Simulation summary

We ran PBEsol on MoTaO4 in #14 and found that its Mo-site bond length averaged over the 6 nearest neighbours is 2.024 Å.